1. glassy Ni-Ti-B (33 at.% Ti and 7 at.% B, balance Ni): r²SCAN (remark: a learned potential made the glass) density 7.141 g/cm³, mean coordination 12.1, mean bond length 2.565 Å, formation energy -0.318 eV/atom
2. Ni-B-Si glass (24 at.% B and 20 at.% Si, balance Ni): r²SCAN (remark: a learned potential made the glass) density 6.915 g/cm³, mean coordination 10.9, mean bond length 2.354 Å, formation energy -0.236 eV/atom
3. As-Se-Ge glass (34 at.% Se and 31 at.% Ge, balance As): r²SCAN+rVV10 (remark: a learned potential made the glass) density 4.719 g/cm³, Young's modulus 29.7 GPa, mean coordination 2.98, mean bond length 2.456 Å, formation energy -0.0338 eV/atom
4. Se-Ge-Sb-In glass (25 at.% Ge, 20 at.% Sb and 16 at.% In, balance Se): r²SCAN+rVV10 (remark: a learned potential made the glass) density 5.463 g/cm³, Young's modulus 33.4 GPa, mean coordination 3.26, mean bond length 2.657 Å, formation energy -0.183 eV/atom
5. yttrium aluminum hafnium oxide glass (Y0.47Al0.31Hf0.22O1.61): r²SCAN+rVV10 (remark: a learned potential made the glass) density 5.682 g/cm³, Young's modulus 126 GPa, mean coordination of the cations 5.78, mean bond length 2.137 Å, formation energy -3.65 eV/atom
6. IZO glass (In:Zn = 83:17): r²SCAN+rVV10 (remark: a learned potential made the glass) density 6.691 g/cm³, Young's modulus 109 GPa, mean coordination of the cations 5.37, mean bond length 2.135 Å, formation energy -1.74 eV/atom
7. AlSiZrON glass (33.3 at.% Al, 7.8 at.% Si, 2.2 at.% Zr, 30.7 at.% O and 26.1 at.% N): r²SCAN+rVV10 (remark: a learned potential made the glass) density 3.291 g/cm³, Young's modulus 192 GPa, mean coordination of the cations 4.38, mean bond length 1.853 Å, formation energy -2.27 eV/atom
8. amorphous Si76Mg24 oxynitride with 32% N: a learned potential density 2.666 g/cm³, number density 80.05 atoms/nm³, mean coordination of the cations 4.163
9. In–Hf–Si–O glass (24.7 at.% In, 9.4 at.% Hf, 3.4 at.% Si and 62.5 at.% O): r²SCAN+rVV10 (remark: a learned potential made the glass) density 7.134 g/cm³, Young's modulus 108 GPa, mean coordination of the cations 5.65, mean bond length 2.109 Å, formation energy -2.43 eV/atom
10. amorphous Nb39W5Te56 oxide: r²SCAN+rVV10 (remark: a learned potential made the glass) density 5.062 g/cm³, Young's modulus 53.6 GPa, mean coordination of the cations 4.69, mean bond length 1.953 Å, formation energy -1.90 eV/atom
11. indium silicon gallium hafnium oxide glass (In0.73Si0.12Ga0.1Hf0.05O1.585): r²SCAN+rVV10 (remark: a learned potential made the glass) density 6.318 g/cm³, Young's modulus 103 GPa, mean coordination of the cations 5.34, mean bond length 2.086 Å, formation energy -2.08 eV/atom
12. ZrHfAlMgON glass (12.4 at.% Zr, 11.2 at.% Hf, 10 at.% Al, 6.4 at.% Mg, 43.3 at.% O and 16.8 at.% N): r²SCAN+rVV10 (remark: a learned potential made the glass) density 6.110 g/cm³, Young's modulus 145 GPa, mean coordination of the cations 5.40, mean bond length 2.065 Å, formation energy -2.87 eV/atom
13. amorphous La60Ga40 oxide: r²SCAN+rVV10 (remark: a learned potential made the glass) density 5.889 g/cm³, Young's modulus 82.8 GPa, mean coordination of the cations 5.74, mean bond length 2.305 Å, formation energy -3.05 eV/atom
14. amorphous Hf64Zr24Mg12 oxide: r²SCAN+rVV10 (remark: a learned potential made the glass) density 7.996 g/cm³, Young's modulus 150 GPa, mean coordination of the cations 6.22, mean bond length 2.107 Å, formation energy -3.65 eV/atom
15. Se-Sb glass (41 at.% Sb, balance Se): r²SCAN+rVV10 (remark: a learned potential made the glass) density 5.229 g/cm³, Young's modulus 19.9 GPa, mean coordination 2.51, mean bond length 2.648 Å, formation energy -0.189 eV/atom
16. indium silicon germanium oxide glass (In0.72Si0.22Ge0.06O1.64): r²SCAN+rVV10 (remark: a learned potential made the glass) density 5.732 g/cm³, Young's modulus 95.8 GPa, mean coordination of the cations 5.21, mean bond length 2.052 Å, formation energy -2.07 eV/atom